r2SCAN+rVV10 run on TlAgTe in Pnma finished: square root of the per-axis mean-square displacement (MSD) of Tl at 298 K = 0.178 angstrom, square root of the per-axis mean-square displacement (MSD) of Ag at 298 K = 0.193 angstrom, square root of the per-axis mean-square displacement (MSD) of Te at 298 K = 0.140 angstrom
r2SCAN+U and HSE06 run on cubic MnSc2O4 in Fd-3m finished: total (electronic + ionic) dielectric constant = 14.7
r2SCAN+rVV10 run on tetragonal Sr5Se4S in I4/mmm finished: calculated E_gap = 2.60 eV
HSE run on hexagonal dysprosium(III) hydroxide, holes in the valence band finished: maximum power factor per unit relaxation time (PF/τ) at 300 K = 4.9 ×10¹⁰ W/(m K² s), maximum power factor per unit relaxation time (PF/τ) at 600 K = 17 ×10¹⁰ W/(m K² s), maximum power factor per unit relaxation time (PF/τ) at 900 K = 29 ×10¹⁰ W/(m K² s)
r2SCAN+U run on tetragonal BiCrWO6 in P42nm finished: square root of the per-axis mean-square displacement (MSD) of Bi at 298 K = 0.080 angstrom, square root of the per-axis mean-square displacement (MSD) of Cr at 298 K = 0.062 angstrom, square root of the per-axis mean-square displacement (MSD) of W at 298 K = 0.057 angstrom, square root of the per-axis mean-square displacement (MSD) of O at 298 K = 0.088 angstrom
r²SCAN run on monoclinic MoMn2P12 in C2/c, T = 600 K finished: 50% thermal conductivity accumulation frequency at 100 nm grain size = 137 1/cm, 90% thermal conductivity accumulation frequency at 100 nm grain size = 237 1/cm
r²SCAN run on ThRuSi3 in I4mm finished: electron-phonon resistivity at 300 K = 28.0 micro-ohm cm
r²SCAN run on Zn2NF in Pna21 finished: elastic stiffness constant C11 = 101 GPa, elastic stiffness constant C12 = 34.8 GPa, elastic stiffness constant C13 = 41.3 GPa, elastic stiffness constant C22 = 39.7 GPa, elastic stiffness constant C23 = 33.8 GPa, elastic stiffness constant C33 = 62.4 GPa